Simulation summary

crystal, symmetry, functional, remark, result
indium gallium vanadium nitride (In7Ga24VN32), P-43m, r2SCAN, the magnetic order is undecided, maximum local magnetic moment 1.45 Bohr magnetons; net magnetization 0.03 T; unsigned degree of spin polarisation at EF 84 %; magnetic energy difference ΔE = E_other − EFM (lowest-energy other order) 0.0 meV per magnetic atom
Rb2Gd2Sb2Se9, C2/m, r²SCAN+rVV10, -, maximum local magnetic moment 7.00 Bohr magnetons; net magnetization 0.00 T; magnetic energy difference ΔE = E_other − EFM (lowest-energy other order) -1 meV per magnetic atom
Gd3Ni6Si2, Im-3m, r2SCAN, -, maximum local magnetic moment 7.06 Bohr magnetons; net magnetization 0.00 T; unsigned degree of spin polarisation at EF 0.00 %; magnetic energy difference ΔE = E_other − EFM (lowest-energy other order) -11 meV per magnetic atom
Sr5Cr3O12F, P6_3, r²SCAN+U, the magnetic order is undecided, maximum local magnetic moment 0.77 Bohr magnetons; net magnetization 0.11 T; magnetic energy difference ΔE = E_other − EFM (lowest-energy other order) 1 meV per magnetic atom
iron copper germanide (Fe47CuGe16), I4/mmm, r2SCAN, -, maximum local magnetic moment 2.78 Bohr magnetons; net magnetization 1.82 T; unsigned degree of spin polarisation at EF 7 %; magnetic energy difference ΔE = E_other − EFM (lowest-energy other order) 67 meV per magnetic atom
GeVO4, I4_1md, r²SCAN+U, -, maximum local magnetic moment 0.82 Bohr magnetons; net magnetization 0.00 T; magnetic energy difference ΔE = E_other − EFM (lowest-energy other order) -2 meV per magnetic atom
lanthanum iron germanide (LaFeGe3), I4mm, r2SCAN, -, maximum local magnetic moment 1.74 Bohr magnetons; net magnetization 0.15 T; unsigned degree of spin polarisation at EF 5 %; magnetic energy difference ΔE = E_other − EFM (lowest-energy other order) 49 meV per magnetic atom
barium chromium nitride (Ba2CrN3), Cmce, r2SCAN, -, maximum local magnetic moment 0.58 Bohr magnetons; net magnetization 0.00 T; unsigned degree of spin polarisation at EF 0.00 %; magnetic energy difference ΔE = E_other − EFM (lowest-energy other order) -5 meV per magnetic atom